Computed values

La₃Cu₂Sn₄ (C2/m) by r2SCAN -> density ρ 7.028 g/cm³, nearest-neighbor distance averaged over all atoms 2.779 Å, unit-cell parameter a 11.94 Å, length of lattice vector b 4.576 Å, cell length c 9.005 Å, conventional unit-cell parameter β 101.9 °
AlAsO₄ (C222₁) by LDA -> mh* (harmonic average over directions) 2.551 m_0
WLi6 (Fm-3m) by OFR2 (remark: doubtful: a missing or small moment may come from starting with too little spin, or none) -> enthalpy of formation 0.79 eV atom⁻¹
OsPd₈ (I4/mmm) by PET-OMat-S (machine-learned potential) -> enthalpy of formation 0.08 eV atom⁻¹
Mn₂SiGe (P2₁), +0.8% biaxial strain parallel to (001) by r2SCAN (remark: doubtful) -> E_strained − E_unstrained 1.498 meV per atom, mean in-plane stress σ∥ (positive = tensile) 2.363 GPa
Si₃Ge₂Sn (I-4m2) by LDA (remark: doubtful: it includes the strain energy of another functional's geometry) -> enthalpy of formation 0.06 eV atom⁻¹
V2RuPt3Si4 (P-4m2), at 15 GPa by r2SCAN -> magnetic moment per atom 0.30 μB per atom
Ti₂Si₅C₇ (R3m), -1.5% biaxial strain parallel to (0001) by MACE-MPA-0 (machine-learned potential) -> E_strained − E_unstrained 6.980 meV per atom, mean in-plane stress σ∥ (positive = tensile) -6.665 GPa
Fe2Co2Pd4As3P (Fmm2), +2.4% shear strain between [010] and [001] by r2SCAN -> nearest-neighbor distance averaged over all atoms 2.279 Å, shortest bond length from P to its first coordination sphere 2.177 Å, longest center-to-vertex distance in the P coordination polyhedron 2.315 Å
NbCo₂Al₆ (Fmmm) by MACE-MPA-0 (machine-learned potential) -> enthalpy of formation -0.28 eV atom⁻¹
TeAsI (P21/m), +2.4% biaxial strain in the (100) plane by rev-vdW-DF2 -> calculated band gap 0.81 eV
MgSn₃C₄N₈ (R-3m) by BEEF-vdW -> electron effective mass 0.62 m_0
Ru₂Co₂Al₇ (C2/m) by r2SCAN -> density of states within about 0.4 eV of the Fermi energy 0.530 states/eV per atom
TiW₇ (P4/mmm) by r2SCAN -> density of states within about 0.2 eV of the Fermi energy 0.362 states/eV per atom
Co4Ga3Pb (P4/mmm) by PET-OMat-S (machine-learned potential) -> mean atomic volume 13.5 Å³/atom
In₂Al₅As₆Sb (R3m) by MACE-MPA-0 (machine-learned potential) -> enthalpy of formation -0.33 eV atom⁻¹